Computed values

PET-OMat-S (machine-learned potential) gives HfZr₃V₄Ge₄ (I4mm) a formation enthalpy of -0.7 eV/atom.

PET-MAD-S 1.6 (machine-learned potential) gives TaMo₂ (Fd-3m) a formation enthalpy of -0.1 eV/atom.